{"compound": "Ni at the Σ3 (111)[1-10] symmetric tilt grain boundary in bcc Mo", "system": "substituting for Mo, 2.91 solute atoms per nm²", "method": "r²SCAN", "minimum Ni-Mo distance [Å]": 2.37, "Bader charge of the Ni solute [e]": -0.77, "normal expansion relative to the clean grain boundary [Å]": -0.21}
{"compound": "cubic GaAs", "space_group": "F-43m", "system": "in biaxial tension in (110), equal strains in the plane, free along its normal", "method": "r²SCAN", "ε⊥ at biaxial strain ε∥ = 12% [%]": -3.4, "ε⊥ at biaxial strain ε∥ = 14% [%]": -3.7, "ε⊥ at biaxial strain ε∥ = 16% [%]": -3.9, "ε⊥ at biaxial strain ε∥ = 18% [%]": -4.1, "ε⊥ at biaxial strain ε∥ = 20% [%]": -4.2}
{"compound": "isolated neutral Ne–Ba diatomic system", "system": "lowest electronic state found, relative to the separate atoms", "method": "scalar-relativistic LDA", "remark": "not checked against measurements; the basis may hold a barely bound electron too tightly", "potential energy of interaction with the atoms 0.35 Å apart [eV]": 2780.5}
{"compound": "*CH2N → *CH2 + *N on theta-CuAl2(001) (Al-terminated)", "method": "harmonic transition-state theory on RPBE//rev-vdW-DF2", "log10 k_fwd (s⁻¹) at 200 °C": 2.4, "log10 k_fwd (s⁻¹) at 300 °C": 4.3, "log10 k_fwd (s⁻¹) at 400 °C": 5.7, "log10 of the reverse rate constant in s⁻¹ at 300 °C, per site at unit coverages": -4.3}